{"compound": "AlNbAs2Cl2", "space_group": "P2/m", "method": "WC", "DOS within ~0.2 eV of EF [states/eV per atom]": 0.480}
{"compound": "ZrTi2N3", "space_group": "Immm", "system": "+1% biaxial strain in the (010) plane", "method": "AM05", "DOS within ~0.2 eV of EF [states/eV per atom]": 0.422}